Simulation summary

reaction Rh(C2H4)2(acac)* → Rh(C2H4)2* + acac* on Rh(211) precovered with 1.7 acac per nm², 1.78 nm² cell, acac: acetylacetonate by harmonic transition-state theory on r2SCAN+rVV10//rev-vdW-DF2 (remark: the same calculation in rev-vdW-DF2 missed its lab check on clean surfaces' barriers; a lower path may have been missed; any barrier to entering the layer is left out; DFT didn't follow the whole path; the slab's lower magnetic state isn't used; may be too fast, as any rise to the separated fragments isn't counted) -> log10(reaction probability per collision from the gas) at 300 °C, site blocking by the layer ignored 0.0
elementary step HCOOH* → COOH* + H* on Ru(10-15) precovered with 1.8 cyclopentadienyl groups per nm², 1.69 nm² cell by harmonic transition-state theory on RPBE//rev-vdW-DF2 (remark: any barrier to entering the layer is left out; no saddle, as the path falls straight to the products) -> log10(reaction probability per collision from the gas) at 300 °C, site blocking by the layer ignored -0.3
the reaction WBr5* → WBr4* + Br* on Si-terminated tetragonal WSi2(112) precovered with 7.2 H per nm², 1.24 nm² cell by harmonic transition-state theory on RPBE//rev-vdW-DF2 (remark: the layer rearranges into a higher form than its reference, and a lower one may exist; any barrier to entering the layer is left out; may be too fast, as any rise to the separated fragments isn't counted) -> log10(reaction probability per collision from the gas) at 300 °C, site blocking by the layer ignored -7.6
Al(C<sub>2</sub>H<sub>5</sub>)<sub>3</sub>* → Al(C<sub>2</sub>H<sub>5</sub>)<sub>2</sub>* + C<sub>2</sub>H<sub>5</sub>* step on a mixed Al/Sc-terminated Al<sub>3</sub>Sc(111) slab carrying 5.2 co-adsorbed I per nm², 1.16 nm² cell by harmonic transition-state theory on optB88-vdW//rev-vdW-DF2 (remark: the same calculation in rev-vdW-DF2 missed its lab check on clean surfaces' barriers; the saddle has no imaginary mode on a rigid slab; any barrier to entering the layer is left out; may be too fast, as any rise to the separated fragments isn't counted) -> log10(reaction probability per collision from the gas) at 300 °C, site blocking by the layer ignored -2.6